DFT results

| crystal | symmetry | system | theory | result |
|---|---|---|---|---|
| Al2 In2 P1 Sb3 | P1 | tellurium atom occupying an antimony lattice site (site 1 of 3), 1 in every 12 substituted | DFT-PBEsol | substitution energy 0.2 eV |
| BaCoSi | P4/nmm | neutral Si vacancy, 24-atom cell | PBEsol+DMFT | largest lasting moment of a d shell in the paramagnet 0.235 μB; largest instantaneous moment of a d shell 1.377 μB |
| Li2TeI6 | R-3 | sheet, 2 layers | r2SCAN+D3(BJ) | ionization energy 6.6 eV |
| Cu1 Sb2 Sm1 | P4/nmm | - | hybrid DFT (HSE06) | density of states within about 0.2 eV of the Fermi level 0.505 states/eV per atom; spin polarisation near the Fermi level 42.82 %; largest spin moment on one atom 5.716 μB |